Simulation summary

gaseous SiF3(NH3)⁻, singlet, in loosely held pieces, anion of: amminetrifluorosilicon
functional: ωB97X-D3(BJ)
charge on the Si atom from Hirshfeld population analysis (HPA): -0.03 e
Hirshfeld charge on each F atom: -0.30 e